HSE06 run on orthorhombic CdBaSiSe4 (Ama2) finished: calculated E_g = 3.05 eV